Simulation summary

1. Mg3 Si2 (P4$_3$2$_1$2): r2SCAN meta-GGA mean interband ε2 from 800 to 2500 nm 48
2. MgZrPt (Pnma): r2SCAN meta-GGA mean interband ε2 from 800 to 2500 nm 35
3. Au4 Sc3 Si4 (Immm): r2SCAN meta-GGA mean interband ε2 from 800 to 2500 nm 23
4. Bi1 Si2 Zr5 (I4/mcm): r2SCAN meta-GGA mean interband ε2 from 800 to 2500 nm 32
5. As3 Ca1 Rh4 (P4/mmm): r2SCAN meta-GGA mean interband ε2 from 800 to 2500 nm 31
6. P1 Rh1 Zr1 (P2$_1$/m): r2SCAN meta-GGA mean interband ε2 from 800 to 2500 nm 21
7. Pd1 Si3 Y1 (P2/m): r2SCAN meta-GGA mean interband ε2 from 800 to 2500 nm 28
8. Au4 Cu1 Si1 (P4/mmm): r2SCAN meta-GGA mean interband ε2 from 800 to 2500 nm 34